Formula & Symmetry & Method & Result \\
\hline
K3BS3 & P21/c, no. 14 & r²SCAN+rVV10 & gap slope with pressure -51.9 meV/GPa; calculated gap slope with log volume 0.98 eV; calculated least direct gap slope with log volume 0.34 eV; hydrostatic bulk modulus 18.8 GPa \\
Sb2Te5 & C2/m, no. 12 & r²SCAN+rVV10 & elastic constant (C44) 19.8 GPa; elastic constant (C55) 4.1 GPa; elastic constant (C66) 5.5 GPa; elastic constant (C15) 0.8 GPa; elastic constant (C25) -7.4 GPa; elastic constant (C35) -5.8 GPa \\
Rb3Ac3PuO8 & R-3m, no. 166 & DFT (r2SCAN) & magnetic moment 0.27 μB/atom \\
CsCu2TcCl8 & C2/m, no. 12 & r²SCAN+rVV10 & volume 26.4 Å³/atom \\
Zr6Cr7 & C2/m, no. 12 & DFT (r2SCAN) & formation energy 0.13 eV/atom \\
MgCrTi(PO4)3 & R3c, no. 161 & r²SCAN+U shifted to the HSE06 gap & refractive index at 589 nm (across c) 1.79; refractive index at 589 nm (along c) 1.81 \\
Sc5Cu3 & P4/mmm, no. 123 & DFT (r2SCAN) & mean Bader charge (Sc) 1.13 e; mean Bader charge (Cu) -1.85 e \\
Cs4PuCl6 & Cmce, no. 64 & r²SCAN+U & nearest neighbours (Pu–Cl) 2.88 Å; nearest neighbours (Cs–Cl) 3.44 Å \\
La2SiBC & P21/m, no. 11 & DFT (r2SCAN) & electrons per atom (filled shells, B 2p) 2.4; band centre from the Fermi level (filled shells, B 2p) -4.26 eV; electrons per atom (filled shells, C 2p) 3.2; band centre from the Fermi level (filled shells, C 2p) -2.71 eV \\
Ti2Fe2RuIrAl2 & P-4m2 & DFT (r2SCAN) & magnetic moment 0.08 μB/atom \\
Ruddlesden–Popper Ba3Sn2O7 & - & DFT (r2SCAN) & shear modulus 68.5 GPa; Young's modulus 174 GPa; Poisson ratio 0.27; density 6.81 g/cm³; hydrostatic bulk modulus 125 GPa; universal anisotropy index 0.15 \\
SrCa2WO6 & R3 & DFT (r2SCAN) & elastic constant (C15) 14.1 GPa \\
PrMn4Al8 & I4/mmm, no. 139 & DFT (r2SCAN) & net moment without 4f moments 0.00 μB per formula unit \\
BiB4O6(OH)3 & P-1, no. 2 & r²SCAN+rVV10 & distance to the next valence band 0.11 eV \\
LiCrAs2O7 & C2, no. 5 & r²SCAN+U shifted to the HSE06 gap & refractive index at 589 nm (at 6° from a) 1.82; refractive index at 589 nm (nearly perpendicular to the ab plane) 1.85; refractive index at 589 nm (along b) 1.87 \\
SrAuZn2Ge & I4mm, no. 107 & DFT (r2SCAN) & volume 20.5 Å³/atom \\